H-Si(100) (2×1, singly terminated dimer atoms) relative to a-SiO2 at a surface OH coverage of 4.1 nm⁻², initial uptake of SiHCl3 with no inhibitor, precursor at 10 Pa / transition-state theory on rev-vdW-DF2//r²SCAN+rVV10 (no better than guessing on published processes) (remark: this method missed its lab check on sticking probabilities; first steps on ideal surfaces, not a film's selectivity; one patch of a glass that a learned potential made; the limits are for a further step that takes 1 s or no time; the slab has a lower form; this approach missed its lab check on selectivity) / lower bound of the common logarithm of the H-terminated Si to SiO2 uptake-rate ratio at T = 400 °C -7.2 / lower bound of the common logarithm of the H-terminated Si to SiO2 uptake-rate ratio at T = 500 °C -5.9 / lower bound of the common logarithm of the H-terminated Si to SiO2 uptake-rate ratio at T = 600 °C -5.0 / log10 uptake rate ratio (H-terminated Si/SiO2, 400 °C, upper bound) -5.0 / log10 uptake rate ratio (H-terminated Si/SiO2, 500 °C, upper bound) -4.0 / log10 uptake rate ratio (H-terminated Si/SiO2, 600 °C, upper bound) -3.3